Task: estimate the r2SCAN result for Mg substituting for Ir in IrGe4 (space group P3_121) (1-in-6 replacement).
Answer: lattice parameter a 6.263 Å, c-axis length 7.967 Å, ⟨d⟩ from the doped site to its 8 NNs 2.760 Å and ΔV_atom/V_atom 2.702 %

Q: What does r2SCAN give for Mo substituting for Pt in A15 Nb3Pt (space group Pm-3n) (1-in-8 replacement)?
A: The lattice parameter a is 5.177 Å, the ⟨d⟩ from the doped site to its 12 NNs is 2.881 Å and the ΔV_atom/V_atom is 0.351 %.

Q: What does r2SCAN give for Sb substituting for As in BaCuAs (space group I4_1md) (1-in-10 replacement)?
A: The lattice parameter a is 4.488 Å, the c-axis length is 15.07 Å, the ⟨d⟩ from the doped site to its 3 NNs is 2.665 Å and the ΔV_atom/V_atom is 1.668 %.

Q: What does PBEsol give for Cu substituting for Mn in TiMn2Al (space group P4/mmm) (1-in-16 replacement)?
A: The lattice parameter a is 4.076 Å, the c-axis length is 3.057 Å, the ⟨d⟩ from the doped site to its 8 NNs is 2.574 Å and the ΔV_atom/V_atom is -0.100 %.

Task: estimate the r2SCAN result for Ge substituting for Al (site 1 of 5) in InAl5AsSb5 (space group P3m1) (1-in-20 replacement).
Answer: lattice parameter a 4.373 Å, c-axis length 21.30 Å, ⟨d⟩ from the doped site to its 4 NNs 2.723 Å and ΔV_atom/V_atom 0.435 %

Task: estimate the PBEsol result for Sn substituting for Bi (next to 4 Au and 6 Sb) in In3Au4Sb3Bi2 (space group Cm) (1-in-6 replacement).
Answer: lattice parameter a 8.084 Å, cell length b 4.654 Å, c-axis length 16.41 Å, ⟨d⟩ from the doped site to its 10 NNs 3.221 Å and ΔV_atom/V_atom -0.631 %

Q: What does PBEsol give for CoNiGe4 (space group Fmmm)?
A: The lattice parameter a is 8.092 Å, the cell length b is 8.101 Å and the c-axis length is 10.19 Å.

Task: estimate the r2SCAN result for In2Ga2P3As (space group P1).
Answer: lattice parameter a 4.038 Å, cell length b 6.996 Å and c-axis length 13.96 Å

Task: estimate the PBEsol result for a film, in (110) orientation, of TaNi2Al (thickness ≈ 13 Å).
Answer: lattice parameter a 4.186 Å, cell length b 5.920 Å, average nearest-neighbour interatomic distance 2.489 Å and thickness d from the bottommost to the topmost atom 10.53 Å

Task: estimate the r2SCAN result for Y2Cu4SnGe3 (space group P2).
Answer: lattice parameter a 5.822 Å, cell length b 10.37 Å and c-axis length 9.214 Å

Q: What does r2SCAN give for HfZrPd2Ge4 (space group P4mm)?
A: The lattice parameter a is 3.882 Å, the c-axis length is 9.111 Å, the volumetric mass density is 9.349 g/cm³, the average nearest-neighbour interatomic distance is 2.685 Å and the average distance d_avg from Zr to the 12 nearest atoms is 2.957 Å.

Task: estimate the r2SCAN result for Te substituting for Se in Ba3SeF3 (space group R-3) (1-in-4 replacement).
Answer: lattice parameter a 7.802 Å, c-axis length 22.66 Å, ⟨d⟩ from the doped site to its 6 NNs 3.392 Å and ΔV_atom/V_atom 2.018 %

Q: What does PBEsol give for a film, in (010) orientation, of Ba2InPbP (≈10-Å-thick layer, indices in the ordered crystal's lattice basis)?
A: The lattice parameter a is 8.031 Å, the cell length b is 9.777 Å, the average nearest-neighbour interatomic distance is 2.822 Å and the thickness d from the bottommost to the topmost atom is 7.607 Å.

Task: estimate the r2SCAN result for Ge substituting for Ga in Hf3Ta2Ga3 (space group P6_3/mcm) (1-in-12 replacement).
Answer: lattice parameter a 7.877 Å, c-axis length 5.429 Å, ⟨d⟩ from the doped site to its 11 NNs 2.875 Å and ΔV_atom/V_atom -0.118 %

Task: estimate the r²SCAN+rVV10 result for Fe substituting for Mo (site 2 of 2) in ZrWMo2S8 (space group P3m1) (1 in 8).
Answer: lattice parameter a 3.268 Å, c-axis length 24.75 Å, ⟨d⟩ from the doped site to its 6 NNs 2.385 Å and ΔV_atom/V_atom 0.016 %

Task: estimate the r2SCAN result for C substituting for B (site 1 of 2) in Ga2AlB2As5 (space group Cm) (1 in 12).
Answer: lattice parameter a 19.71 Å, cell length b 3.763 Å, c-axis length 5.267 Å, ⟨d⟩ from the doped site to its 4 NNs 2.152 Å and ΔV_atom/V_atom -0.072 %